First-principles data

amorphous In-Ga-Zn oxide (In:Ga:Zn = 4:1:1), In atom (bonded to 5 O; to 6 O without the defect; 2.56 Å from the defect) at an O vacancy (charge +2; the missing O was bonded to 4 In; nearest metals In at 2.0 Å, In at 2.3 Å, In at 2.5 Å, In at 2.6 Å and In at 3.1 Å) by r2SCAN (remark: not checked against measurements; a learned potential made the glass; includes a lasting rearrangement of the glass; without the cell's charged background, about 0.2 eV higher per unit of positive charge; with the core hole its sign may differ) => initial-state In 1s core-level shift (CLS) from the mean In binding energy in the defect-free film 0.30 eV, initial-state contribution to the In 1s binding energy shift, referenced to the same atom with no defect present 0.35 eV
a single Cu adatom on Zn(0001) by RPBE (remark: the same calculation in r2SCAN+rVV10 missed its lab check on metal adatoms) => Ead, free-atom reference (negative for exothermic adsorption) -1.655 eV
amorphous ternary oxide containing indium and gallium in a mole ratio of 3 to 1, In atom (bonded to 5 O at 2.06 to 2.16 Å) (the higher in coupling of 2 such), quenched sample no. 7, free of defects by r2SCAN (remark: such values missed their lab check, which had only other elements; a learned potential made the glass) => ¹¹⁵In NQCC (C_Q) 287 MHz, η (EFG) 0.60
the reaction SiH2I2* → SiHI2* + H* on Si-terminated NiSi2(111) precovered with 8.7 Cl per nm², 1.15 nm² cell by harmonic transition-state theory on rev-vdW-DF2 (remark: this method missed its lab check on clean surfaces' barriers; the surface itself rearranges; an adsorbed state may be short-lived; the layer rearranges into a higher form than its reference, and a lower one may exist) => log10 of the reverse rate coefficient in s⁻¹ per surface site at 300 °C, for unit coverages of the reacting species 4.6
c-silicon, indium–gold complex (In_{Si}–Au_{Si}), charge +1, spin 1/2, about Cs symmetry, nucleus: Au with 3 Si at 2.40 to 2.43 Å and 1 In at 2.73 Å, part of the defect, 2.4 Å from the atom with the most spin by HSE06 (remark: transition-metal guests' couplings missed their lab check) => ¹⁹⁷Au isotropic hyperfine coupling constant -38.8 MHz, ¹⁹⁷Au hyperfine anisotropy parameter (A∥ − a_iso)/2 16.0 MHz
CH3I* → CH3* + I* step on Al-terminated D0₂₃-ZrAl3(110) by harmonic transition-state theory on r2SCAN+rVV10//rev-vdW-DF2 (remark: the same calculation in rev-vdW-DF2 missed its lab check on barriers) => log10 of the rate constant of the forward reaction in s⁻¹ at 200 °C 7.0, log10 of the rate constant of the forward reaction in s⁻¹ at 300 °C 7.9, log10 of the rate constant of the forward reaction in s⁻¹ at 400 °C 8.6, log10 of the reverse rate coefficient in s⁻¹ per surface site at 300 °C, for unit coverages of the reacting species -9.4, log10 of the reactive sticking probability at 300 °C -2.7
hydrogen-terminated germanium (111) with one Ge-H bond per top-layer atom, etch step (*Ge)SiH2(OH) + HF(g) → *GeH + SiH2F(OH)(g) (HF breaking the last Si-Ge back bond), 1.25 nm² supercell by transition-state theory on HSE06-D3(BJ)//r2SCAN+rVV10 with a ωB97M-V cluster correction (remark: r2SCAN+rVV10 missed its lab check on barriers) => log10(r/s⁻¹) for barrier crossing per vacant site from the gas at 1 Torr and 25 °C -18.5, log10(r/s⁻¹) for barrier crossing per vacant site from the gas at 1 Torr and 250 °C -9.5, log10(r/s⁻¹) for barrier crossing per vacant site from the gas at 1 Torr and 600 °C -4.6, log10 of the rate constant in s⁻¹ for reaction from the adsorbed state at 25 °C -14.5, log10 of the rate constant in s⁻¹ for reaction from the adsorbed state at 250 °C -3.2, log10 of the rate constant in s⁻¹ for reaction from the adsorbed state at 600 °C 2.9
amorphous oxide with a metal composition of In:Ga:Zn = 10:1:1, O atom (bonded to 4 In; 3.38 Å from the defect) at an O vacancy (charge 0; the missing O was bonded to 3 In and 1 Zn; nearest metals In at 2.1 Å, In at 2.1 Å, Zn at 2.6 Å, In at 2.9 Å and Zn at 3.7 Å) by LAK on r2SCAN geometries (remark: such values missed their lab check; a learned potential made the glass; the sign means little, as η is near 1) => nuclear quadrupole coupling constant C_Q of ¹⁷O -2.35 MHz
monoclinic (P21/c) Hf0.25Zr0.75O2 with Mg on 6.25% of the cation sites and compensating vacancies on 3.12% of the O sites, stress-free, one quasi-random Zr23Hf7Mg2O62 cell by HSE06 on r2SCAN+rVV10 geometries (remark: not checked against measurements) => calculated E_gap (counting any defect levels) 5.15 eV
Ge–O bond cleavage in Ge(OH)3-OGe(OH)3 (a cluster model of GeO2) by F⁻ in aqueous solution, extra explicit waters: 6, etchant: 1 M, mechanism: associative by LC-ωPBE-D3(BJ)/SMD//B3LYP-D4 (remark: this method missed its lab check) => overall free-energy barrier ΔG‡ (25 °C, largest climb from the reactants or any earlier minimum) 54.6 kJ/mol, common logarithm of the transition-state theory (TST) rate per bond per second in 1 molar etchant at 25 °C 3.2
polar orthorhombic (Pca21) HfO2 with Sn on 6.25% of the cation sites, clamped to the polar phase's (001) plane at -2% biaxial strain, in its own lowest orientation, one quasi-random Hf30Sn2O64 cell by PBEsol (remark: not checked against measurements) => energy relative to the polar o-phase (Pca2_1) film -21.7 meV per formula unit
hydroxylated wurtzite ZnO(0001), with 5.6 bridging OH per nm², reaction O-H* + SiH(NMe2)3 → O-SiH(NMe2)2* + HNMe2 (first ligand exchange), 1.08 nm² cell by r2SCAN+rVV10 (remark: a more strongly bound state lies off this path; the polar slab has an unscreened field) => zero-point vibrational contribution to the activation energy out of the adsorbed precursor state 0.05 eV, ΔZPE_ads before reaction 0.04 eV
calcium and tin co-doped GaN, hexagonal BN-like polymorph with planarity enforced, 12.5% and 12.5% of cation sites respectively, fully relaxed Ga36Ca6Sn6N48 supercell, one special quasi-random structure by LDA (remark: not checked against measurements) => energy above the wurtzite phase 334.3 meV per formula unit
4H-silicon carbide (P6_3mc, no. 186), carbon-site molybdenum (Mo_{C}), 4H, neutral Mo_C(h), relaxed off-center, Mo_i–V_C-like by r2SCAN + T-matrix (remark: not checked against measurements) => lowest resonance frequency in phonon scattering from the phase shifts, including broad resonances 5.1 THz
enolic hexafluoroacetylacetone on pristine tantalum(110), adsorbed without dissociation, 0.81/nm² by rev-vdW-DF2 => shortest bond length between an O atom of the adsorbate and an Ta atom of the surface 2.11 Å
the first intermediate in the aqueous cleavage of the Si-Ge bond of Si(OH)2F-GeH3 (a cluster model of SiGe) by water, 3 further explicit waters, in pure water, associative path; at this point: adduct by ωB97M-V/SMD//B3LYP-D4 => bond order (Wiberg) of the Si–Ge linkage to the departing fragment 0.85, charge of the central Si in Knizia's intrinsic atomic orbital scheme 1.60 e, intrinsic atomic orbital (IAO) charge of the departing germanium 0.10 e
hydroxylated α-Al2O3 (0001) facet with bridge-bonded OH at a surface concentration of 15.3/nm², C atom (in C4H10AlO2; bonded to 3 H and O) of the adsorbed product of the step O-AlMe(OiPr)* + H2O2 → O-Al(OMe)(OiPr)* + H2O (earlier: AlMe2(OiPr) monomer binds at O-H and loses Me as CH4), 0.73 nm⁻² coverage by HSE06 ΔSCF on r2SCAN+rVV10 geometries (remark: not checked against measurements; the product may have lower forms) => C 1s binding energy shift relative to C bonded to 3 H and Al in gas-phase AlMe2(OiPr) 0.62 eV
alpha-cristobalite SiO2 (101) surface carrying 4.9 × 10¹⁴ single silanols/cm², band of the antisymmetric C-H stretch of CH3 bonded to N (the highest in wavenumber of 3 such; 3 modes per cell) at the reacting site after the step Hf-O-H* + SiH(NMe2)3 → Hf-O-SiH(NMe2)2* + HNMe2 (earlier: HfCl4 binds at O-H and loses Cl as HCl, then H2O replaces the grafted group's Cl with OH, releasing HCl (three times)), 1.6 nm² supercell by PBEsol (remark: the product may have lower forms) => avg. bond length (stretching bonds) 1.102 Å
cubic diamond (carbon), sulfur on a lattice site (S_{C}), charge -1, spin 1/2, about C2v symmetry, nucleus: S with 4 C at 1.71 to 1.80 Å, part of the defect and with the most spin by r2SCAN on HSE06 geometries (remark: probably depends on the cell's size; the isotropic part lacks core polarization) => ³³S Fermi contact hyperfine coupling 31.7 MHz, dipolar part T of the ³³S hyperfine tensor (A∥ = A_iso + 2T) 24.3 MHz
hydroxylated bixbyite Y2O3(111) substrate with 3.1 × 10¹⁴ bridging OH groups/cm², O atom (in ClMoO2; bonded to Mo, and to Y of the surface) of reacted MoO2Cl2 (split into ClMoO2 (on O and Y) and Cl (on Y)), 0.52 nm⁻² coverage by r2SCAN on r2SCAN+rVV10 geometries (remark: other products may be lower) => Bader charge on O in the ground state -0.96 e, Bader atomic charge q(O) in the core-hole final state, hole charge counted -0.64 e, Bader electron gain ΔN of the adsorbate in response to core ionization (overestimates the transferred charge) 0.42
Co on the Si site at the (101) twin boundary in MnP-type NiSi, with 1.98 solute atoms per square nanometre by r2SCAN (remark: a lower structure may exist) => d_min(Co-Ni) 2.28 Å, d_min(Co-Si) 2.29 Å, Bader charge on the cobalt solute 0.06 e, Δδn (normal expansion, relative to clean GB) 0.03 Å, Co solute magnetic moment 1.57 μ_B
wurtzite aluminum nitride, zirconium–germanium complex (Zr_{Al}–Ge_{Al}), charge -1, spin 1/2, about Cs symmetry, nucleus: Al with 4 N at 1.85 to 1.90 Å, 3.34 Å from the atom with the most spin, mean of 2 alike by r2SCAN on HSE06 geometries => quadrupole coupling constant CQ(²⁷Al) -2.29 MHz, site spin magnetisation (Voronoi-cell integration) 0.007 electrons
clean (0001) surface of ruthenium, band of the twist of CH2 bonded to N and Ru (mixed with the rock of CH2 bonded to N and Ru; rock of CH3 bonded to N; one mode per cell) at the reacting site after the step NMe2* → MeN=CH2* + H* (earlier: NMe2 is adsorbed alone), 1.0 nm² supercell by rev-vdW-DF2 (remark: not checked against measurements; the product may have lower forms) => infrared intensity per cell for polarization perpendicular to the surface 0.0 km/mol
HZO (Pc, no. 7), strontium–strontium complex (Sr_{Hf}–Sr_{Hf}), polar orthorhombic phase, Hf and Zr in alternate (001) planes, charge -1, spin 1/2, about C1 symmetry, nucleus: Zr with 7 O at 2.02 to 2.29 Å, 3.99 Å from the atom with the most spin by r2SCAN on HSE06 geometries (remark: this charge is never the stable one) => quadrupolar coupling constant of ⁹¹Zr 22.9 MHz, site spin magnetisation (Voronoi-cell integration) 0.010 electrons